Calculated properties

We ran DFT-r2SCAN on tetragonal Li2MgMn3GeAs2 (space group P4/nmm, #129) and found that its volume is 17.4 Å³/atom.
We ran DFT-r2SCAN on orthorhombic magnesium nitride (space group Pbcn, #60) and found that its volume is 11.6 Å³/atom.
We ran vdW-DF3-opt2 on orthorhombic Li4Bi3 (space group Pmmm, #47) and found that its volume is 22.5 Å³/atom.
When monoclinic AuAsTe (space group C2/c, #15) is calculated with r²SCAN+rVV10, the volume is 24.9 Å³/atom.